Computed values

theta-Al2O3, V(Al)–V(O) center, charge +1, spin 1, on the Al site with 4 O at a mean 1.77 Å and the O site with 3 Al at a mean 1.83 Å, about C1 symmetry, nucleus: O with 2 Al at 1.89 to 1.90 Å, with the most spin by r²SCAN on HSE06 geometries => electric quadrupole interaction constant eQV_zz/h of O-17 -14.9 MHz, spin density integrated over the atom's Voronoi cell 0.870 electrons
monoclinic HfO2 (#14), point defect Mo(i), charge -3, spin 1/2, about C1 symmetry, nucleus: O with 4 Hf at 2.11 to 2.25 Å, 3.63 Å from the atom with the most spin by r²SCAN on HSE06 geometries (remark: this charge is never the stable one) => electric quadrupole interaction constant eQV_zz/h of O-17 -0.92 MHz, spin density integrated over the atom's Voronoi cell 0.040 electrons